Calculated properties

[HSE06 on r2SCAN geometries] amorphous multicomponent oxide with In, Ga and Zn cations in a mole ratio of 1:4:1, In atom (bonded to 5 O; to 4 O without the defect; 1.85 Å from the defect) at an O vacancy (charge +2; the missing O was bonded to 1 In and 2 Ga; nearest metals In at 1.8 Å, Ga at 2.2 Å, Ga at 2.5 Å, In at 3.2 Å and Ga at 3.5 Å) (remark: such values missed their lab check, which had only other elements; a learned potential made the glass; includes a lasting rearrangement of the glass; the sign means little, as η is near 1): QCC C_Q for In-115 = 109 MHz
[r2SCAN molecular dynamics] MgO(100) with each replaced O exchanged for 2 Cl, 5.7 per nm², starting from the bare surface, recoil ejection of Mg from the surface, kick along the outward normal to the Mg atom, which has 6 Mg-Cl bonds to the surface and lies 1.42 Å below the highest atom, 1.41 nm² cell at 0 K, one trajectory after a recoil of 11.52 eV: height of the Mg atom above its initial position at 125.96 fs = 6.51 angstrom
[rev-vdW-DF2//r2SCAN+rVV10] Si(111) covered by 1 ML F (one per top Si atom), etch step (*Si)3SiF + NF3(g) → (*Si)2SiF2 + *Si(NF2) (NF3 breaking the Si-Si back bond), 1.15 nm² cell (remark: not checked against measurements; a ligand bridges two atoms, which the equation doesn't show; other bonds change too): reaction energy referenced to the separated reactants = -0.55 eV
[binary-encounter-Bethe (BEB) theory on G0W0 levels//ωB97X-D3(BJ)] gaseous GeCl2(OEt), name: dichloro(ethoxo)germanium (remark: not checked against measurements): electron kinetic energy at the ionisation cross-section peak (E_peak) = 72 eV
[r2SCAN + one-dimensional multiphonon theory with HSE06 coupling] α-aluminum oxide in #167, tantalum at the aluminum position, net spin 1 μB at charge -3 and 0 μB at charge -4, in a metastable form at charge -3 (remark: one charge is never the lowest (negative U); an unsure charge correction; other routes probably dominate; the repulsion is overstated; such values missed their lab check badly, and real capture can be far faster): electron-capture cross section of the -3 charge state at room temperature, direct multiphonon process = 2.7e-23 cm²
[PBEsol with spin–orbit coupling + Landauer transport] O at the Σ5 (210)[001] symmetric tilt grain boundary in fcc Ir, interstitial, 1.21 solute atoms per nm² (remark: the same calculation in r2SCAN missed its lab check on pure metals' clean boundaries; may not be converged): solute contribution to the specific grain boundary resistance = 0.066 fΩ m², resistance-area product = 0.564 fΩ m², 1 − T̄ (T̄ = mean electron transmission probability) = 52.5 %, area-normalised Landauer conductance, G/A = 0.9295 ×10¹⁵ S/m²
[rev-vdW-DF2] bare Ni(111) surface, ordered monolayer of the sulfonic acid C8H18O3S (R-SO3H → RSO3* + ½ H2, R = octyl), 3.21 molecules per nm², 1 per cell (remark: this kind of calculation missed its lab check): film thickness from the topmost atom of the uncoated substrate to the topmost atom of the monolayer, ignoring hydrogen = 8.6 angstrom
[ωB97M-V/SMD//B3LYP-D4] the intermediate in the aqueous cleavage of the Si-O bond of Si(OSiH3)3-OH (a cluster model of SiO2) by OH⁻ with N(CH3)4⁺, 3 further explicit waters, etchant at 1 mol/L, its parts already together, associative path; at this point: adduct: Si-O Wiberg bond order (bond to the leaving group) = 0.67, net atomic charge of the silicon centre from intrinsic atomic orbitals = 1.84 e, charge of the departing O atom in the intrinsic atomic orbital basis = -0.87 e
[LAK on r2SCAN geometries] amorphous In-Ga-Zn oxide (In:Ga:Zn = 1:3:2), Ga atom (bonded to 4 O; 2.75 Å from the defect) at interstitial H (charge -1; as H on metal; nearest metals In at 1.8 Å, In at 2.3 Å, Ga at 2.4 Å, Ga at 2.7 Å and Ga at 3.1 Å) (remark: such values missed their lab check; a learned potential made the glass; usually not the lowest form at this charge; includes a lasting rearrangement of the glass): ⁷¹Ga quadrupole coupling C_Q (eQV_zz/h) = -17.4 MHz
[ωB97M-V/C-PCM//B3LYP-D4] HF2⁻ attack, with NH4⁺, on the Si-Si bond of SiH(OH)-Si in water, at an edge site of a ten-atom Si cluster capped with H that models a Si(100) surface, 3 further explicit waters, etchant at 1 mol/L, its parts already together, associative path (remark: this method missed its lab check; the change with temperature is unreliable): log₁₀(k_TST/s⁻¹) per bond (80 °C, [preassociated etchant] = 1 M) = 1.6
[r2SCAN with HSE06 band edges] cubic scandia, cobalt at the scandium position, on the 8a site with 6 O neighbours at a mean 2.12 Å, in the growth that favours it most, with chemical potentials relative to the elements of -1.77 eV for Co and -8.01 eV for Sc (remark: not checked against measurements): formation energy at the VBM for charge state +2 = -1.30 eV, formation energy at the VBM for charge state +1 = -0.68 eV, formation energy at the VBM for charge state 0 = 0.89 eV, formation energy at the VBM for charge state -1 = 3.52 eV, formation energy at the VBM for charge state -2 = 8.44 eV, defect formation energy at mid-gap = 0.67 eV
[HSE06] wurtzite AlN in P63mc, Y on Al's site next to Zn on Al's site, charge +1, spin 1, about C1 symmetry, nucleus: N with 3 Al at 1.91 Å and 1 Zn at 2.19 Å, 3.31 Å from the atom with the most spin: l = 1 component of the spin population in the atom's PAW sphere = 0.390 electrons
[r2SCAN+rVV10] amorphous Si2N2O terminated with 1.7 NH2, 3.4 OH and 3.4 NH groups per nm², etch step (*NH)2(*O)SiF + HCl(g) → (*NH)(*O)SiClF + *NH2 (HCl breaking the Si-N back bond), at the Si that starts bonded to F at 1.59, O at 1.64, N at 1.69 and N at 1.71 Å, whose 1.71 Å bond breaks, 1.18 nm² cell (remark: one patch of a glass that a learned potential made; one site of one small amorphous model; the saddle covers only a later part of the step; the surface is metastable, as it has a lower form): zero-point vibrational energy (ZPVE) contribution to the transition state energy relative to isolated reactants = 0.17 eV
[harmonic transition-state theory on RPBE//rev-vdW-DF2] SiH3N(CH3)2* dissociation into SiH2N(CH3)2* and H* on the Si-terminated (112) surface of tetragonal WSi2 with 12.9 preadsorbed O atoms per nm², 1.24 nm² cell (remark: the surface itself rearranges; may include a further rebuilding of the surface; any barrier to entering the layer is left out; may be too fast, as any rise to the separated fragments isn't counted): log10(sr) at 300 °C, with sr the reactive sticking coefficient without blocking by the layer = -18.1
[HSE06] interstitial C near the interface of Al2O3 on 4H-SiC(0001), 4.0 Å into the amorphous Al2O3 from interface 2, the C face, (000-1), of 4H-SiC against Al2O3, bonded to 1 Al + 2 O at charge +2, bonded to 5 Al at charge -4 (remark: one site in one model; a metastable level; the glass itself may hold the carrier; includes a wider rearrangement of the stack; not converged with the cell's size; its depth differs with its charge; this method missed its lab check; includes rebonding): vertical transition level for charge -3 to -2 above the VBM of 4H-SiC = 0.53 eV, reorganization energy in the final charge state, q = -3 → -2 = 1.78 eV, ΔQ (-2/-3) = 10.2 amu^½ Å
[rev-vdW-DF2] elementary step CH3C(CH)O* → CH3CCH* + O* at the Co/Si-terminated (110) surface of CoSi2 (remark: this method missed its lab check): reaction barrier measured from the adsorbed reactant = 0.48 eV
[transition-state theory with Eckart tunneling on ωB97M-V//ωB97X-D3(BJ)] reaction of Ti(CH3CH(CH3)O)4 with Si2H6 in the gas phase to give TiH(CH3CH(CH3)O)3 and CH3CH(CH3)OSiH2SiH3 (remark: not checked against measurements): decadic logarithm of the fraction of reactive collisions in the infinite-pressure limit at 100 °C = -13.2, decadic logarithm of the fraction of reactive collisions in the infinite-pressure limit at 200 °C = -11.8, decadic logarithm of the fraction of reactive collisions in the infinite-pressure limit at 300 °C = -10.9, decadic logarithm of the fraction of reactive collisions in the infinite-pressure limit at 400 °C = -10.3
[DD-r2SCAN] wurtzite GaN in P63mc, Fe on Ga's site next to O on N's site, in its lowest form at each charge (remark: not checked against measurements): lowest principal value of the elastic dipole tensor for q = +1, EF = E_VBM (positive = expansive) = -0.9 eV, P2 (principal elastic dipole components ordered P1 ≤ P2 ≤ P3, positive = expansive), q = +1, EF = E_VBM = 2.9 eV, largest elastic dipole eigenvalue at charge +1, Fermi energy at the valence-band maximum (positive if the lattice expands) = 4.0 eV
[LAK on r2SCAN geometries] ZnTe (F-43m) with Na on 3.12% of the Zn sites (5.6×10²⁰ cm⁻³), periodic array of neutral dopants, at the undoped r2SCAN+rVV10 lattice, no spin-orbit coupling (remark: the same calculation in HSE06 missed its lab check): theoretical energy gap change of the dopant-free host with an equal number of holes in a homogeneous neutralizing background = 0.003 eV, optical bandgap increase of the undoped host with as many holes in a homogeneous neutralizing background = 0.293 eV, m*_opt (undoped host + jellium, same hole concentration) = 0.530 m0, unscreened plasma energy Ep of the host crystal with the same hole density compensated by jellium instead of dopant ions = 1.20 eV
[PBEsol] clean Mo(110) surface, band of the bend of CH bonded to two C and Mo (the lower in wavenumber of 2 such; one mode per cell) at the reacting site before the step C5H5* + H* → CpH (earlier: CpH dissociates at a bond to H), 1.1 nm² cell (remark: not checked against measurements): IR intensity per cell with the field normal to the surface = 7.1 km/mol
[r2SCAN] zirconium dioxide (ZrO2) in #14, baddeleyite structure, axes a < b < c, β = 99°, in shear on (110) along [00-1], other stresses relaxed (remark: this method missed its lab check): ideal shear strength (first maximum of the true stress) = 7.20 GPa, ratio of ideal shear strength to shear modulus = 0.090
[RPBE at r2SCAN's lattice] monoclinic HfO2 in P21/c, Ca on Hf's site next to S on O's site, charge +2, at a 3-fold site of O, C1 symmetry: interatomic distance d_S–O from the defect S, averaged over 2 adjacent O atoms = 1.678 angstrom
[r2SCAN] a-GaZnO (Ga:Zn = 1:5), O atom (bonded to 1 Ga and 3 Zn; 2.82 Å from the defect) at an O vacancy (charge +2; the missing O was bonded to 1 Ga and 2 Zn; nearest metals Zn at 2.0 Å, Zn at 2.7 Å, Ga at 2.7 Å, Zn at 2.8 Å and Zn at 3.0 Å) (remark: such values missed their lab check; a learned potential made the glass; includes a lasting rearrangement of the glass): electric quadrupole coupling constant C_Q of the O-17 nucleus = -3.40 MHz, EFG asymmetry parameter η = 0.39
[r2SCAN on r2SCAN+rVV10 geometries] bare Pd(111), C atom (in C5MoO5; bonded to O and Mo) of reacted Mo(CO)6 (split into C5MoO5 (on Pd) and CO (on Pd)), coverage 0.95 per nm² (remark: other products may be lower): ground-state Bader charge of C = 0.96 e